First-principles data

compound, system, functional, remark, overall barrier including desorption (largest rise from any state to a later one) [eV]
LiF(100) slab, "ligand transfer F* + SiCl3(CH3) → Cl* + SiFCl2(CH3), which hands Cl to a top Li atom (originally bonded to 5 F), cell area 1.18 nm²", r²SCAN+rVV10, this method missed its lab check on barriers; a lower path may exist; the product has a lower form, 1.87